Computed values

amorphous SiO2 with 4.1 OH per nm², reaction O-H* + HfCpCl3 → O-Hf(C5H5)Cl2* + HCl (HfCpCl3 = trichloro(cyclopentadienyl)hafnium) at a full inhibitor layer of bis(dimethylamino)dimethylsilane (bound by SiMe2(NMe2)2 + H* → SiC4H12N* + C2H7N; 2.1 per nm²), less one molecule per cell,, 1.45 nm² cell by rev-vdW-DF2//r2SCAN+rVV10 (remark: not checked against measurements; one patch of a glass that a learned potential made; the reference layer relaxed to a lower form; the slab has a lower form) -> E_TS relative to the separated reactants 0.08 eV, activation energy from the adsorbed state 0.75 eV, transition-state energy difference between the inhibited and uninhibited surfaces (inhibited − uninhibited, each at its best site) 0.41 eV, reaction energy to the adsorbed products, relative to the separated reactants -0.32 eV, E(separated products) − E(separated reactants) -0.03 eV